Calculated properties

With DD-r2SCAN, we obtain for Vac_{C} in 4H-SiC (C(k) site, total magnetization 0 μ_B (q = +2) and 1 μ_B (q = +1)) (remark: the carrier changes its orbital on the way; such barriers missed their lab check, and real ones can be far lower) a Marcus capture barrier (electron capture at charge +2) of 0.56 eV, a classical capture barrier from the configuration-coordinate curves (hole capture at charge +1) of 0.55 eV and a Marcus capture barrier (hole capture at charge +1) of 0.57 eV.
With HISS, we obtain for interstitial Mo in diamond cubic Si (Fd-3m) (net spin 1 μB at charge +1 and 0 μB at charge 0) (remark: such barriers missed their lab check, and real ones can be far lower) a Marcus capture barrier (hole capture at charge 0) of 0.47 eV.
Calculations on Os_{Hf} in monoclinic HfO₂ (M_tot = 3 μ_B at q = +1, M_tot = 2 μ_B at q = 0) with HSE06 (remark: such barriers missed their lab check, and real ones can be far lower) yield a Marcus capture barrier (electron capture at charge +1) of 1.48 eV.
With HISS, we obtain for W on Hf's site in HfZrO4 (Pc) (net spin 0 μB at charge +2 and 1 μB at charge +1) (remark: such barriers missed their lab check, and real ones can be far lower) a Marcus capture barrier (electron capture at charge +2) of 0.97 eV.
With HISS, we obtain for Li on Ga's site in β-Ga2O3 (C2/m) (on the Ga site with 4 O neighbours at a mean 1.84 Å, net spin 2 μB at charge 0 and 1 μB at charge -1) (remark: the host also self-traps holes; such barriers missed their lab check, and real ones can be far lower) a Marcus capture barrier (hole capture at charge -1) of 0.05 eV.
With HISS, we obtain for the Hf_{Si}–Vac_{O} complex in alpha-quartz SiO₂ (M_tot = 0 μ_B at q = 0, M_tot = 1 μ_B at q = -1) (remark: the same atoms are lower as another defect; such barriers missed their lab check, and real ones can be far lower) a Marcus capture barrier (electron capture at charge 0) of 0.00 eV.
Calculations on interstitial Si in β-Si3N4 (P63/m) (net spin 0 μB at charge +2 and 1 μB at charge +1) with HSE06 (remark: other motions may carry the capture; such barriers missed their lab check, and real ones can be far lower) yield a Marcus capture barrier (hole capture at charge +1) of 0.73 eV.
With DD-r2SCAN, we obtain for Be_{Ga} in GaN (M_tot = 1 μ_B at q = 0, M_tot = 0 μ_B at q = -1) (remark: this level is far from its measurements; from an extrapolated curve; such barriers missed their lab check, and real ones can be far lower) a Marcus capture barrier (electron capture at charge 0) of 0.72 eV, a classical capture barrier from the configuration-coordinate curves (hole capture at charge -1) of 0.04 eV and a Marcus capture barrier (hole capture at charge -1) of 0.04 eV.